compound, symmetry, theory, electron effective mass [m_e]
CuAuSeS3, P21/m, r2SCAN, 0.80
Sc₂(CN₂)₃, #12, r2SCAN, 0.89
YAgSnTe₃, #63, r2SCAN+rVV10, 0.34
NaCu₆InO₈, #200, r2SCAN, 1.70
C₄H₃N₃O₄Zn, #29, r2SCAN+rVV10, 26.00
Sr₄SbPBr₂, #10, r2SCAN+rVV10, 0.44
CdIn₂NpCl₈, #10, r2SCAN+rVV10, 40.00
YVN₂, #194, r2SCAN, 1.80
Fr2NaMoF6, Fm-3m, r2SCAN+U, 0.40
Ca₃InSb₃, #62, r2SCAN+rVV10, 0.27
C9H9Cl2N3O3S, P-1, r2SCAN+rVV10, 8.10
CuFe₃(PO₄)₄, #6, r2SCAN+U, 3.90
NaNiIrO₄, #74, r2SCAN+U, 0.72
Sr₂AgMoO₆, #14, r2SCAN, 0.98
Na₂AuH₅, #107, r2SCAN, 0.46
NaScB₂O₅, #14, r2SCAN, 9.80
Ca₂SeS, #166, r2SCAN, 0.42
MgInGaTe₄, #82, r2SCAN+rVV10, 0.53
K₂TlGaCl₄, #10, r2SCAN+rVV10, 0.55
BiSeAt, #156, r2SCAN+rVV10, 0.55
Na₃TmBi₂Se₆, #12, r2SCAN+rVV10, 0.47
K₂CdHfSe₄, #10, r2SCAN+rVV10, 0.55
RbAuF₂, #194, r2SCAN, 1.10
C₁₂H₈N₄NiO₂, #14, r2SCAN+rVV10, 4.40